Calculations on an isolated K⁰–Bi⁰ atom pair (lowest electronic state found, head-on collision, by centre-of-mass energy) with scalar-relativistic MP2 (remark: not checked against measurements) yield a distance of closest approach (at 300 eV) of 0.901 Å, a distance of closest approach (at 1000 eV) of 0.645 Å and a distance of closest approach (at 3000 eV) of 0.4508 Å.
Calculations on an isolated Cr⁰–Rb⁰ atom pair (lowest electronic state found, head-on collision, by centre-of-mass energy) with scalar-relativistic MP2 (remark: not checked against measurements) yield a distance of closest approach (at 3 eV) of 1.992 Å, a distance of closest approach (at 10 eV) of 1.638 Å, a distance of closest approach (at 30 eV) of 1.339 Å, a distance of closest approach (at 300 eV) of 0.807 Å, a distance of closest approach (at 1000 eV) of 0.570 Å and a distance of closest approach (at 3000 eV) of 0.393 Å.
Calculations on an isolated Y⁰–Cs⁰ atom pair (lowest electronic state found, head-on collision, by centre-of-mass energy) with scalar-relativistic r2SCAN (remark: not checked against measurements) yield a distance of closest approach (at 1 eV) of 2.543 Å, a distance of closest approach (at 3 eV) of 2.290 Å, a distance of closest approach (at 10 eV) of 1.962 Å, a distance of closest approach (at 30 eV) of 1.638 Å, a distance of closest approach (at 100 eV) of 1.286 Å and a distance of closest approach (at 300 eV) of 0.979 Å.
With scalar-relativistic MP2, we obtain for an isolated Cu⁰–Zr⁰ atom pair (lowest electronic state found, head-on collision, by centre-of-mass energy) (remark: not checked against measurements; less sure, as one determinant describes the pair poorly) a distance of closest approach (at 1 eV) of 1.835 Å, a distance of closest approach (at 3 eV) of 1.712 Å, a distance of closest approach (at 10 eV) of 1.504 Å, a distance of closest approach (at 30 eV) of 1.281 Å and a distance of closest approach (at 100 eV) of 1.029 Å.
With scalar-relativistic PBE0, we obtain for an isolated pair of neutral Ar and Pb atoms (lowest electronic state found, head-on collision, by centre-of-mass energy) (remark: not checked against measurements; lacks spin-orbit coupling, which matters here) a distance of closest approach (at 1 eV) of 2.382 Å, a distance of closest approach (at 3 eV) of 2.107 Å, a distance of closest approach (at 10 eV) of 1.784 Å, a distance of closest approach (at 30 eV) of 1.483 Å and a distance of closest approach (at 100 eV) of 1.155 Å.
With scalar-relativistic r2SCAN, we obtain for an isolated Ca⁰–Ga⁰ atom pair (lowest electronic state found, head-on collision, by centre-of-mass energy) (remark: not checked against measurements) a distance of closest approach (at 1 eV) of 2.091 Å, a distance of closest approach (at 3 eV) of 1.899 Å, a distance of closest approach (at 10 eV) of 1.591 Å, a distance of closest approach (at 30 eV) of 1.292 Å, a distance of closest approach (at 100 eV) of 0.993 Å and a distance of closest approach (at 300 eV) of 0.736 Å.
With scalar-relativistic CCSD(T), we obtain for an isolated F⁰–La⁰ atom pair (lowest electronic state found, head-on collision, by centre-of-mass energy) (remark: not checked against measurements; the basis may hold a barely bound electron too tightly) a distance of closest approach (at 3000 eV) of 0.3271 Å.
Calculations on an isolated S⁰–Pd⁰ atom pair (lowest electronic state found, head-on collision, by centre-of-mass energy) with scalar-relativistic LDA (remark: not checked against measurements) yield a distance of closest approach (at 1 eV) of 1.591 Å, a distance of closest approach (at 3 eV) of 1.536 Å, a distance of closest approach (at 10 eV) of 1.409 Å, a distance of closest approach (at 30 eV) of 1.229 Å, a distance of closest approach (at 100 eV) of 0.998 Å and a distance of closest approach (at 300 eV) of 0.786 Å.
Calculations on an isolated P⁰–La⁰ atom pair (lowest electronic state found, head-on collision, by centre-of-mass energy) with scalar-relativistic PBE0 (remark: not checked against measurements) yield a distance of closest approach (at 1 eV) of 1.824 Å, a distance of closest approach (at 3 eV) of 1.757 Å, a distance of closest approach (at 10 eV) of 1.608 Å, a distance of closest approach (at 30 eV) of 1.398 Å, a distance of closest approach (at 100 eV) of 1.113 Å and a distance of closest approach (at 300 eV) of 0.824 Å.
Calculations on an isolated Pd⁰–Ta⁰ atom pair (lowest electronic state found, head-on collision, by centre-of-mass energy) with scalar-relativistic PBE0 (remark: not checked against measurements) yield a distance of closest approach (at 300 eV) of 0.948 Å, a distance of closest approach (at 1000 eV) of 0.721 Å and a distance of closest approach (at 3000 eV) of 0.531 Å.
With scalar-relativistic r2SCAN, we obtain for an isolated Zr⁰–Rh⁰ atom pair (lowest electronic state found, head-on collision, by centre-of-mass energy) (remark: not checked against measurements) a distance of closest approach (at 1000 eV) of 0.675 Å and a distance of closest approach (at 3000 eV) of 0.478 Å.
Calculations on a pair of neutral N atoms in vacuum (lowest electronic state found, head-on collision, by centre-of-mass energy) with scalar-relativistic MP2 (remark: not checked against measurements) yield a distance of closest approach (at 1000 eV) of 0.2187 Å and a distance of closest approach (at 3000 eV) of 0.119 Å.
With scalar-relativistic ωB97M-V, we obtain for an isolated Si⁰–La⁰ atom pair (lowest electronic state found, head-on collision, by centre-of-mass energy) (remark: not checked against measurements) a distance of closest approach (at 1000 eV) of 0.563 Å and a distance of closest approach (at 3000 eV) of 0.3795 Å.
Calculations on an isolated Cu⁰–Hg⁰ atom pair (lowest electronic state found, head-on collision, by centre-of-mass energy) with scalar-relativistic PBE0 (remark: not checked against measurements) yield a distance of closest approach (at 1 eV) of 2.044 Å, a distance of closest approach (at 3 eV) of 1.880 Å, a distance of closest approach (at 10 eV) of 1.650 Å, a distance of closest approach (at 30 eV) of 1.413 Å, a distance of closest approach (at 100 eV) of 1.142 Å and a distance of closest approach (at 300 eV) of 0.897 Å.
Calculations on an isolated Ca⁰–Zn⁰ atom pair (lowest electronic state found, head-on collision, by centre-of-mass energy) with scalar-relativistic ωB97M-V (remark: not checked against measurements) yield a distance of closest approach (at 1 eV) of 2.539 Å, a distance of closest approach (at 3 eV) of 2.125 Å, a distance of closest approach (at 10 eV) of 1.623 Å, a distance of closest approach (at 30 eV) of 1.275 Å, a distance of closest approach (at 100 eV) of 0.969 Å and a distance of closest approach (at 300 eV) of 0.722 Å.
Calculations on an isolated Zr⁰–In⁰ atom pair (lowest electronic state found, head-on collision, by centre-of-mass energy) with scalar-relativistic r2SCAN (remark: not checked against measurements; r2SCAN's free Zr atom has a configuration that isn't the lowest in CCSD(T)) yield a distance of closest approach (at 1 eV) of 2.164 Å, a distance of closest approach (at 3 eV) of 2.037 Å, a distance of closest approach (at 10 eV) of 1.786 Å, a distance of closest approach (at 30 eV) of 1.511 Å and a distance of closest approach (at 100 eV) of 1.198 Å.
Calculations on an isolated pair of neutral Mo and Xe atoms (lowest electronic state found, head-on collision, by centre-of-mass energy) with scalar-relativistic PBE0 (remark: not checked against measurements) yield a distance of closest approach (at 1000 eV) of 0.713 Å and a distance of closest approach (at 3000 eV) of 0.511 Å.
Calculations on an isolated Be⁰–Hf⁰ atom pair (lowest electronic state found, head-on collision, by centre-of-mass energy) with scalar-relativistic ωB97M-V (remark: not checked against measurements) yield a distance of closest approach (at 300 eV) of 0.575 Å, a distance of closest approach (at 1000 eV) of 0.3831 Å and a distance of closest approach (at 3000 eV) of 0.2452 Å.
Calculations on an isolated Cd⁰–Pt⁰ atom pair (lowest electronic state found, head-on collision, by centre-of-mass energy) with scalar-relativistic LDA (remark: not checked against measurements; lacks spin-orbit coupling, which matters here) yield a distance of closest approach (at 1 eV) of 1.956 Å, a distance of closest approach (at 3 eV) of 1.874 Å, a distance of closest approach (at 10 eV) of 1.711 Å, a distance of closest approach (at 30 eV) of 1.503 Å and a distance of closest approach (at 100 eV) of 1.240 Å.
Calculations on an isolated Fe⁰–Ge⁰ atom pair (lowest electronic state found, head-on collision, by centre-of-mass energy) with scalar-relativistic ωB97M-V (remark: not checked against measurements) yield a distance of closest approach (at 1 eV) of 1.761 Å, a distance of closest approach (at 3 eV) of 1.662 Å, a distance of closest approach (at 10 eV) of 1.467 Å, a distance of closest approach (at 30 eV) of 1.248 Å, a distance of closest approach (at 100 eV) of 0.996 Å and a distance of closest approach (at 300 eV) of 0.771 Å.
With scalar-relativistic Hartree-Fock, we obtain for an isolated Ge⁰–Os⁰ atom pair (lowest electronic state found, head-on collision, by centre-of-mass energy) (remark: not checked against measurements) a distance of closest approach (at 300 eV) of 0.898 Å, a distance of closest approach (at 1000 eV) of 0.668 Å and a distance of closest approach (at 3000 eV) of 0.4944 Å.
Calculations on an isolated Fe⁰–Sb⁰ atom pair (lowest electronic state found, head-on collision, by centre-of-mass energy) with scalar-relativistic PBE0 (remark: not checked against measurements) yield a distance of closest approach (at 1 eV) of 1.928 Å, a distance of closest approach (at 3 eV) of 1.819 Å, a distance of closest approach (at 10 eV) of 1.620 Å, a distance of closest approach (at 30 eV) of 1.385 Å, a distance of closest approach (at 100 eV) of 1.108 Å and a distance of closest approach (at 300 eV) of 0.858 Å.
With scalar-relativistic ωB97M-V, we obtain for an isolated pair of neutral Ar and Ag atoms (lowest electronic state found, head-on collision, by centre-of-mass energy) (remark: not checked against measurements) a distance of closest approach (at 1000 eV) of 0.577 Å and a distance of closest approach (at 3000 eV) of 0.3924 Å.
Calculations on an isolated Cr⁰–Mn⁰ atom pair (lowest electronic state found, head-on collision, by centre-of-mass energy) with scalar-relativistic PBE0 (remark: not checked against measurements) yield a distance of closest approach (at 1000 eV) of 0.509 Å and a distance of closest approach (at 3000 eV) of 0.3455 Å.
Calculations on an isolated S⁰–Y⁰ atom pair (lowest electronic state found, head-on collision, by centre-of-mass energy) with scalar-relativistic ωB97M-V (remark: not checked against measurements) yield a distance of closest approach (at 1 eV) of 1.732 Å, a distance of closest approach (at 3 eV) of 1.675 Å, a distance of closest approach (at 10 eV) of 1.538 Å, a distance of closest approach (at 30 eV) of 1.323 Å, a distance of closest approach (at 100 eV) of 1.043 Å and a distance of closest approach (at 300 eV) of 0.782 Å.
Calculations on an isolated Be⁰–F⁰ atom pair (lowest electronic state found, head-on collision, by centre-of-mass energy) with scalar-relativistic MP2 (remark: not checked against measurements) yield a distance of closest approach (at 1 eV) of 0.959 Å, a distance of closest approach (at 3 eV) of 0.927 Å, a distance of closest approach (at 10 eV) of 0.847 Å, a distance of closest approach (at 30 eV) of 0.724 Å, a distance of closest approach (at 100 eV) of 0.537 Å and a distance of closest approach (at 300 eV) of 0.3342 Å.
With scalar-relativistic CCSD(T), we obtain for an isolated pair of neutral As and Hf atoms (lowest electronic state found, head-on collision, by centre-of-mass energy) (remark: not checked against measurements) a distance of closest approach (at 300 eV) of 0.894 Å and a distance of closest approach (at 1000 eV) of 0.665 Å.
With scalar-relativistic MP2, we obtain for an isolated O⁰–Pd⁰ atom pair (lowest electronic state found, head-on collision, by centre-of-mass energy) (remark: not checked against measurements) a distance of closest approach (at 1 eV) of 1.409 Å, a distance of closest approach (at 3 eV) of 1.351 Å, a distance of closest approach (at 10 eV) of 1.231 Å, a distance of closest approach (at 30 eV) of 1.064 Å, a distance of closest approach (at 100 eV) of 0.842 Å and a distance of closest approach (at 300 eV) of 0.647 Å.
Calculations on an isolated Ar⁰–W⁰ atom pair (lowest electronic state found, head-on collision, by centre-of-mass energy) with scalar-relativistic LDA (remark: not checked against measurements) yield a distance of closest approach (at 300 eV) of 0.833 Å, a distance of closest approach (at 1000 eV) of 0.597 Å and a distance of closest approach (at 3000 eV) of 0.4234 Å.
Calculations on an isolated Pd⁰–Hg⁰ atom pair (lowest electronic state found, head-on collision, by centre-of-mass energy) with scalar-relativistic LDA (remark: not checked against measurements) yield a distance of closest approach (at 1 eV) of 2.033 Å, a distance of closest approach (at 3 eV) of 1.926 Å, a distance of closest approach (at 10 eV) of 1.741 Å, a distance of closest approach (at 30 eV) of 1.521 Å, a distance of closest approach (at 100 eV) of 1.249 Å and a distance of closest approach (at 300 eV) of 0.995 Å.
Calculations on an isolated B⁰–Ga⁰ atom pair (lowest electronic state found, head-on collision, by centre-of-mass energy) with scalar-relativistic r2SCAN (remark: not checked against measurements) yield a distance of closest approach (at 1 eV) of 1.495 Å, a distance of closest approach (at 3 eV) of 1.405 Å, a distance of closest approach (at 10 eV) of 1.223 Å, a distance of closest approach (at 30 eV) of 0.982 Å, a distance of closest approach (at 100 eV) of 0.717 Å and a distance of closest approach (at 300 eV) of 0.522 Å.
With scalar-relativistic CCSD(T), we obtain for an isolated Sr⁰–Ta⁰ atom pair (lowest electronic state found, head-on collision, by centre-of-mass energy) (remark: not checked against measurements; lacks spin-orbit coupling, which matters here) a distance of closest approach (at 10 eV) of 1.755 Å, a distance of closest approach (at 30 eV) of 1.485 Å and a distance of closest approach (at 100 eV) of 1.189 Å.